Calculated properties

## thortveitite-type copper pyroarsenate
LDA results
remark: doubtful: the run may have ended in a false, metastable or unconverged electronic or spin state
electronic density of states near the Fermi level (within about 0.4 eV): 0.396 states/eV per atom
largest single-site spin moment (m<sub>max</sub>): 0.002 μ_B